Calculated properties

At the HSE06 on r²SCAN geometries level, Mo-substituted rutile GeO2 (P42/mnm) ([Mo] = 2.2×10²¹ cm⁻³, 6.25% of Ge sites) (periodic charge-neutral doping, pristine r2SCAN lattice constants, SOC not included) (remark: not checked against measurements) shows a share of the conduction band edge on Mo of 0.8 % and a spin splitting of the conduction band edge (minority minus majority) of 0.022 eV.